- Zr$_4$CuGe (110) (P4/mcc): r2SCAN meta-GGA surface energy per unit area 1.98 J m-2
- dysprosium platinum silicide DyPt₃Si₂ (No. 74), (211) facet: r2SCAN meta-GGA surface energy per unit area 1.19 J m-2
- LaAuBi$_2$ (P4/nmm): HSE06 hybrid DFT calculated E$_{gap}$ 0.00 eV
- YCoO3 (Pnma): r²SCAN+rVV10 bulk modulus B$_0$ 226 GPa
- Mg$_4$PdGa$_3$ (Pmm2): r2SCAN meta-GGA rigidity modulus 26 GPa, Young's modulus E 68 GPa
- KBaGdMo$_3$O$_{12}$ (010) (C2): r2SCAN meta-GGA surface energy per unit area 0.47 J m-2
- Ba$_4$Nb$_2$WO$_{12}$ (R3m): r2SCAN meta-GGA ε$_∞$ (r2SCAN) 4.60
- YMn2B6 (Immm), no spin: r2SCAN meta-GGA calculated E$_{gap}$ 0.00 eV